Calculated properties

Crystal; Symmetry; Case; Theory; Remark; Result
an isolated pair of neutral B and Al atoms; -; lowest electronic state found, spin-unrestricted; scalar-relativistic LDA; unlike r2SCAN's; "N↑ − N↓ at 0.7 Å separation 0.00; N↑ − N↓ at 0.8 Å separation 0.00; N↑ − N↓ at 0.9 Å separation 0.00; N↑ − N↓ at 1 Å separation 0.00"
gas-phase dissociative ionization e⁻ + RuMe(CO)2 → RuMe(CO)⁺ + CO + 2 e⁻; -; -; r2SCAN-D4//ωB97X-D3(BJ); not checked against measurements; thermochemical onset at 0 K 9.50 eV
elementary step MoF2* + * → MoF* + F* on Mo(110); -; -; harmonic transition-state theory on optB88-vdW//rev-vdW-DF2; the same calculation in rev-vdW-DF2 missed its lab check on barriers; "log10 of the forward rate coefficient in s⁻¹ at 200 °C 4.0; log10 of the forward rate coefficient in s⁻¹ at 300 °C 5.7; log10 of the forward rate coefficient in s⁻¹ at 400 °C 6.9; log10 of the site-normalized backward rate constant in s⁻¹ at unit coverages, 300 °C 7.3"
iridium monosilicide; Pnma; (201) surface plane, outer planes as cut: Si/Si/Ir/IrSi at depths of 0.0/0.4/0.7/0.9 Å, axes: 5.6 × 3.3 × 6.3 Å; optB88-vdW//rev-vdW-DF2; not checked against measurements; surface energy σ (at mid-range chemical potentials) 2.40 J/m^2
HfCp(NMe2)3 adsorbed on bare α-quartz SiO2(0001), closed by siloxane bridges; -; coverage 0.70 per nm², intact; r2SCAN+rVV10; -; "Bader charge on the adsorbate (net, positive for electron loss) 0.02 e; VL shift upon adsorption -0.01 eV"
N-vacancy defect near the interface between Si3N4 and Si(001); -; depth 0.1 Å in Si (interface 1), site coordinated by 3 Si; HISS; "one site in one model; the same calculation in HSE06 missed its lab check"; "thermodynamic charge-state transition energy (+1/0) from the top of the silicon valence band 0.54 eV; thermodynamic charge-state transition energy (0/-1) from the top of the silicon valence band 1.17 eV"
H-terminated Ge(111); -; "reaction SiH2Cl2(g) + H* → SiH2Cl* + HCl(g) (exchange with a surface group; the two bonds swap partners) at a surface Ge atom, lateral cell area of 1.25 nm²"; ωB97M-V//r2SCAN+rVV10 with a CCSD(T) cluster correction; not checked against measurements; "E_ads before reaction (negative = bound) -0.27 eV; energy of reaction between isolated reactants and isolated products 0.44 eV; pre-desorption reaction energy, from separated reactants to adsorbed products 0.23 eV; desorption energy of the gaseous product 0.21 eV"
the gas-phase reaction Ti(CH3)Cl3 → TiCl3 + CH3; -; -; ωB97M(2)//PBE0-D3(BJ); -; molar reaction enthalpy at 298 K 224.2 kJ/mol
SiHCH3(ads) → SiCH3(ads) + H(ads) on Si-terminated tetragonal MoSi2(112); -; -; harmonic transition-state theory on rev-vdW-DF2; "this method missed its lab check on barriers; the surface itself rearranges"; log10 of the site-normalized backward rate constant in s⁻¹ at unit coverages, 300 °C 5.4
β-phase Si3N4(0001) covered by 6.0 OH and 6.0 NH per nm²; -; butanethiol adsorbed, 1.50 nm² supercell, gas pressure 10 Pa; transition-state theory on rev-vdW-DF2//r2SCAN+rVV10; "not checked against measurements; the slab has a lower form"; log10 of the equilibrium fractional coverage by the intact molecule at 250 °C, ignoring reactions -8.5
gas-phase reaction Si(NMe2)3(hmds) → Si(NMe2)3 + hmds; -; hmds: bis(trimethylsilyl)amido; a collision-limit estimate on r2SCAN-D4//PBE0-D3(BJ); not checked against measurements; "log10 of the upper-bound first-order rate constant (s⁻¹) in the high-pressure limit at 200 °C -24.3; log10 of the upper-bound first-order rate constant (s⁻¹) in the high-pressure limit at 300 °C -16.0; log10 of the upper-bound first-order rate constant (s⁻¹) in the high-pressure limit at 400 °C -10.3"
the gas-phase dissociation TiCl3(OtBu) → TiCl3 + OtBu; -; -; B2GP-PLYP-D3(BJ)//ωB97X-D3(BJ); not checked against measurements; bond cleavage energy at 0 K 4.54 eV
aqueous complexation reaction [Al(H2O)6]³⁺ + CHO2⁻ = [Al(CHO2)(H2O)5]²⁺ + H2O; -; ligand, in any protonation state: formate; DLPNO-CCSD(T)/CBS//B3LYP-D4 plus ωB97M-V/SMD solvation with no outer waters; "the same calculation in ωB97M-V/SMD missed its lab check; the method's mean absolute error on like measurements is 9.5 log units"; log10 of the complex formation constant at 25 °C 12.0
amorphous Al2O3 on amorphous InGaZn4O7; -; "O atom (bonded to 1 H at 0.97 Å and 2 Al at 1.83 to 1.91 Å; bonded to the added H; 2.6 Å into the amorphous Al2O3 from the interface) at an O vacancy with added 2 H (charge +2; 1.2 Å into the amorphous Al2O3 from the interface) in a stack"; HSE; "one small model of the interface; includes a wider rearrangement of the stack"; ground-state intrinsic atomic orbital (IAO) charge on the oxygen atom -0.78 e
the head-to-tail 90° domain wall on (101) in polar orthorhombic (Pca21) Zr0.75Hf0.25O2; -; a twin that exchanges a and c, by the operation (c,-b,a), cations ordered with one Hf in each 12-atom cell; r2SCAN+rVV10; not checked against measurements; "calculated electronic band gap (of a single domain, on the supercell's k-mesh) 4.46 eV; calculated electronic band gap (with the walls, on the supercell's k-mesh) 4.09 eV; valence band edge relative to the single-domain value 0.28 eV; ΔE_CBM (vs. single domain) -0.10 eV; size of the potential step across the wall 0.16 eV"
ReO2F⁺ formation from gaseous ReO2F2⁺ by neutral loss of F; -; -; ωB97M-V//ωB97X-D3(BJ); not checked against measurements; reaction energy for dissociation at 0 K 5.01 eV
gas-phase dissociative ionization e⁻ + TiCpMe3 → TiMe3 + Cp⁺ + 2 e⁻; -; -; PBE0-D3(BJ)//ωB97X-D3(BJ); not checked against measurements; thermochemical onset at 0 K 11.90 eV
the reaction Rh(CH2CHCH2)* → Rh* + CH2CHCH2* on Rh(211); -; -; RPBE//rev-vdW-DF2; "no saddle was found on the path; the top lies below the separated reactants or products"; E_max(proposed path) − E(adsorbed reactant) -0.04 eV
O vacancy holding two H in amorphous In-Ga-Zn oxide (In:Ga:Zn = 1:1:2); -; mean across sites; HISS + transition-state theory with r2SCAN prefactors; "a learned potential made the glass; not checked against measurements; in r2SCAN it would probably ionise first at some sites"; "log10 hop frequency per second over the lowest barrier taking two H bonded to metals to one H bonded to a metal plus a hydroxyl, charge 0, 100 °C -3.5; log10 hop frequency per second over the lowest barrier taking two H bonded to metals to one H bonded to a metal plus a hydroxyl, charge 0, 250 °C 1.2; log10 hop frequency per second over the lowest barrier taking two H bonded to metals to one H bonded to a metal plus a hydroxyl, charge 0, 400 °C 3.9"
dangling bond on Ge bonded to three Ge atoms near the interface of nitrogen-incorporated GeO2 on Ge(001); -; located in Ge, interface 2 at a distance of 0.9 Å; HSE; one site in one model; "spin-only total magnetic moment of the supercell, charge state +1 0.00 μB; length of the shortest bond formed by the Ge atom, with Ge, in the +1 charge state 2.439 angstrom; IAO charge of the Ge atom, charge state +1 0.23 e"
dissociative electron attachment to gas-phase AsOCl2 yielding AsCl2⁻ + O; -; -; ωB97M-V//ωB97X-D3(BJ); "not checked against measurements; a ground state's spin is unsure"; thermochemical onset at 0 K 1.43 eV
reaction Al(iPr-amd)Cl* → Al(iPr-amd)* + Cl* on Al/Co-terminated CoAl(110); -; iPr-amd: N,N'-diisopropylacetamidinate; optB88-vdW//rev-vdW-DF2; "this method puts whole depositions too far uphill; the program warned about an electronic state"; reaction energy at infinite separation of the adsorbed species -0.06 eV
one Na atom on free-standing monolayer h-BN with a single B vacancy; -; where it lands, in a periodic sheet of 71 atoms; r2SCAN+rVV10; -; "E_HOMO vs. vacuum level on the side with the atom -5.28 eV; lowest unoccupied level relative to vacuum on the atom side -3.41 eV"
nickel monosilicide; Pnma; vacancy-assisted Zn migration, Si sublattice, paired with V_Si, lattice parameters b < a < c; RPBE on r2SCAN geometries; not checked against measurements; Eb(solute–vacancy), with Eb > 0 for attraction -0.14 eV